First-principles data

We ran r2SCAN+rVV10 shifted to the HSE06 gap on Nb2OTe4Cl10 in P-1 and found that its direct absorption at 589 nm is 21 per μm. When monoclinic Ag1 Au1 S2 in P21/c, #14 is calculated with r2SCAN shifted to the HSE06 gap, the direct absorption at 589 nm is 27 per μm. We ran r2SCAN+rVV10 shifted to the HSE06 gap on orthorhombic Br2 I1 U1 in Cmcm, #63 and found that its direct absorption at 589 nm is 6.0 per μm. When monoclinic Cs2 Pb2 S2 Te1 in C2/m, #12 is calculated with r2SCAN shifted to the HSE06 gap with spin–orbit coupling, the direct absorption at 589 nm is 23 per μm. We ran r2SCAN shifted to the HSE06 gap on monoclinic Ag2 O7 P2 in C2/c, #15 and found that its direct absorption at 589 nm is 5.2 per μm. We ran r2SCAN+rVV10 shifted to the HSE06 gap on triclinic Br4 Cu1 I2 in P1, #1 and found that its direct absorption at 589 nm is 33 per μm. We ran r2SCAN shifted to the HSE06 gap on rhombohedral Cr1 Li3 N3 Sr1 in R-3, #148 and found that its direct absorption at 589 nm is 24 per μm. We ran r2SCAN shifted to the HSE06 gap on monoclinic La4 O4 Se4 Ti1 in C2/m, #12 and found that its direct absorption at 589 nm is 5.0 per μm. We ran r2SCAN shifted to the HSE06 gap with spin–orbit coupling on orthorhombic Pb1 Sr3 Te4 in Pmmm, #47 and found that its direct absorption at 589 nm is 20 per μm. We ran r2SCAN+rVV10 shifted to the HSE06 gap on NaAg2SnF8 in P2/m and found that its direct absorption at 589 nm is 1.2 per μm and its efficiency of an ideal solar cell 0.5 μm thick by direct absorption is 16.6 %. We ran r2SCAN+rVV10 shifted to the HSE06 gap on triclinic C12H10Br3N3O2 in P-1, #2 and found that its direct absorption at 589 nm is 14 per μm.